{"compound": "RhAu4", "system": "(101) film, about 10 Å thick ({531} on the underlying cubic axes), with Cu for the outermost Au", "method": "DFT (r2SCAN)", "theoretical VBM–CBM gap [eV]": 0.00}
{"compound": "tetragonal MoTa2 (110)", "space_group": "I4/mmm, #139", "system": "11.3 Å film", "method": "hybrid DFT (HSE06)", "theoretical VBM–CBM gap [eV]": 0.00}
{"compound": "trigonal CoF6MgSn (11-20)", "space_group": "P312, #149", "system": "10.6 Å film", "method": "HISS", "theoretical VBM–CBM gap [eV]": 5.73}
{"compound": "InAl4P3As2", "space_group": "Imm2", "method": "DFT (PBEsol)", "theoretical VBM–CBM gap [eV]": 1.39}
{"compound": "Ba5Mg4In4", "space_group": "C2/m", "system": "(101) surface, 9.4 Å film", "method": "hybrid DFT (HSE06)", "theoretical VBM–CBM gap [eV]": 0.00}
{"compound": "monoclinic AuNiSr3 (110)", "space_group": "C2/m, #12", "system": "12.0 Å film", "method": "hybrid DFT (HSE06)", "theoretical VBM–CBM gap [eV]": 0.00}
{"compound": "monoclinic Cd2Cs2SnTe4", "space_group": "C2/m, #12", "method": "DFT (r2SCAN)", "theoretical VBM–CBM gap [eV]": 1.12}
{"compound": "orthorhombic BiMnO4 (010)", "space_group": "Cmmm, #65", "system": "10.1 Å film", "method": "hybrid DFT (HSE06)", "theoretical VBM–CBM gap [eV]": 0.00}